DFT results

benzene adsorbed on α-cristobalite SiO2(101) with 2.4 OSiMe3 and 2.4 OH per nm², non-dissociative adsorption, θ = 0.61 nm⁻² by r²SCAN+rVV10 (remark: one of several forms of this termination) -> shortest non-bonded adsorbate C to surface H distance 2.60 angstrom